Calculated properties

| Compound | Space group | System | Theory | Work function [eV] |
|---|---|---|---|---|
| Ga<sub>4</sub>Ti<sub>7</sub>O<sub>16</sub> | P6<sub>3</sub>/mmc | (0001) surface | r2SCAN meta-GGA | 4.73 |